Computed values

GeLu2MoO8 (space group No. 82), in the La2GeMoO8 lattice / HSE03+SOC / calculated band gap: 3.39 eV
CoIrNb (space group No. 194), at 4 GPa / HSE06 / calculated band gap: 0.00 eV
ScZn2SbS3O3 (space group P1) / HSE12 / calculated band gap: 2.29 eV
AuS8Sc5 (space group No. 216), in the Sc5AgS8 lattice / B1WC / calculated band gap: 1.92 eV
TiAgZnSn (space group P4mm) / HSE06 / calculated band gap: 0.00 eV
Si2Ge3C (space group Imm2), -0.5% biaxial strain in the (001) plane / HSE06 (remark: doubtful) / calculated band gap: 0.25 eV
ZnPb3Sn2Te6 (space group C2/m) / r2SCAN / calculated band gap: 0.30 eV
HfZrSc2Ga4Sb4 (space group I4mm) / HSE06 / calculated band gap: 0.00 eV
Bi3Sb3WO12 (space group R3) / DSH / calculated band gap: 4.00 eV
AgZnAlTe3 (space group P1) / HSE06 / calculated band gap: 1.51 eV
Ca2CsKP2 (space group No. 99) / HSE06 / calculated band gap: 2.13 eV
hexagonal close-packed Ar / GW (G0W0@r2SCAN) / calculated band gap: 13.60 eV; vs experimental value: Ar (solid, Fm-3m): band gap = 14.16 eV (4.2 K, exciton absorption series limit)
GeO8Si3 (space group No. 12), in the SnSi3O8 lattice / DD-r2SCANH / calculated band gap: 6.20 eV
CdTe, ε_[110] = +3%, uniaxial / RS-DDH / calculated band gap: 1.37 eV; vs experimental value: unstrained CdTe (sphalerite, F-43m): band gap = 1.5 eV (at Γ)
HfI6Ru (space group No. 162), (0001) biaxial strain, ε = -1.5% / SCAN / calculated band gap: 1.59 eV
IrPd2NiGe2 (space group P-4m2) / HSE06 / calculated band gap: 0.00 eV
LiTiZnGa (space group Pmmm), on the lattice of MgTiZnGa / AM05 / calculated band gap: 0.00 eV
FeHfInIr (space group No. 216), (110) biaxial strain, ε = -1.2% / PBEsol / calculated band gap: 0.00 eV
Al3Ni5 (space group No. 65), (100) biaxial strain, ε = +1% / HSE06 / calculated band gap: 0.00 eV
Ag5Al (space group No. 123), at 1.5 GPa / HSE06 / calculated band gap: 0.00 eV
Cs2O (space group No. 164) / HSE06 / calculated band gap: 2.12 eV; vs experimental value: Cs2O (R-3m): band gap = 2.0 eV (approximate)
KLiO2Tl2 (space group No. 8) / HSE06 / calculated band gap: 2.07 eV
TaZn4Zr (space group No. 216) / HSE06 / calculated band gap: 0.00 eV
Ge2Ru (space group No. 12), at 10 GPa / MGGAC / calculated band gap: 0.00 eV